First-principles data

| compound | case | theory | remark | overall reaction energy per atom removed [eV] |
|---|---|---|---|---|
| amorphous GaF<sub>3</sub> model | reaction Ga* + 3 F* + 2 H(Me2amd)(g) → Ga vacancy + GaF(Me2amd)2(g) + 2 HF(g) (Me2amd = N,N'-dimethylacetamidinate) at a top Ga atom (originally bonded to 5 F), periodic surface cell, 1.39 nm² in area | rev-vdW-DF2//r2SCAN+rVV10 | r2SCAN+rVV10 missed its lab check on which materials etch; one site of one small amorphous model | 2.05 |
| fluorinated (-111) facet of m-HfO<sub>2</sub> carrying 18.3 F per square nanometre | reaction Hf* + 4 F* + 3 CF3COOH(g) → Hf vacancy + HfF(CF3COO)3(g) + 3 HF(g) at a top Hf atom (originally bonded to 6 F; already out on the surface, 6.3 Å from its lattice site), after surface restructuring, in a cell of 1.31 nm² | rev-vdW-DF2//r2SCAN+rVV10 | r2SCAN+rVV10 missed its lab check on which materials etch; the surface has many rebuilt forms, and lower ones may exist; the surface is metastable, as it has a lower form | 2.68 |